Computed values

With MPB, on r²SCAN with the gap of HSE06, we obtain for Cu6Al6Si11P20Se4 (P1) a min. pitch of two adjacent waveguides operating at 1310 nm of 1003 nm.
With MPB, on r²SCAN with the gap of HSE06, we obtain for Al6AgCu5Si11P20Se4 (P1) a min. pitch of two adjacent waveguides operating at 1310 nm of 1003 nm.